According to Boltzmann equation in r2SCAN, Zn2CoTa2O8 [#15] (remark: without scattering by spins) has a highest-to-lowest directional ratio of lattice thermal conductivity κl at 300 K obtained by solving the BTE with r2SCAN force constants of 1.58, a 300 K lattice thermal conductivity (LTC) in the lowest-κ direction from r2SCAN Boltzmann transport calculations of 3.25 W/m-K and an isotropic average of the lattice thermal conductivity tensor at 300 K (Boltzmann transport, r2SCAN meta-GGA) of 3.94 W/m-K. At the Boltzmann equation in r2SCAN level, LiGd4CuO8 [#65] (remark: without scattering by spins) shows a highest-to-lowest directional ratio of lattice thermal conductivity κl at 300 K obtained by solving the BTE with r2SCAN force constants of 1.51, a lattice thermal conductivity along the least conductive direction at 300 K (r2SCAN) of 3.32 W/m-K and an isotropic average of the lattice thermal conductivity tensor at 300 K (Boltzmann transport, r2SCAN meta-GGA) of 4.43 W/m-K. At the Boltzmann equation in r2SCAN level, Cd3ZnS4 [#215] shows a highest-to-lowest directional ratio of lattice thermal conductivity κl at 300 K obtained by solving the BTE with r2SCAN force constants of 1.00, a 300 K lattice thermal conductivity (LTC) in the lowest-κ direction from r2SCAN Boltzmann transport calculations of 10.66 W/m-K, a mean relative phonon linewidth at 300 K (r2SCAN) of 0.8 % and an isotropic average of the lattice thermal conductivity tensor at 300 K (Boltzmann transport, r2SCAN meta-GGA) of 10.66 W/m-K. At the Boltzmann equation in r2SCAN+rVV10 level, Bi2MnSe4 [#12] (remark: without scattering by spins) shows a highest-to-lowest directional ratio of lattice thermal conductivity κl at 300 K obtained by solving the BTE with r2SCAN force constants of 2.68, a 300 K lattice thermal conductivity (LTC) in the lowest-κ direction from r2SCAN Boltzmann transport calculations of 0.58 W/m-K and an isotropically averaged lattice contribution to the thermal conductivity at 300 K (vdW-corrected r2SCAN) of 1.04 W/m-K.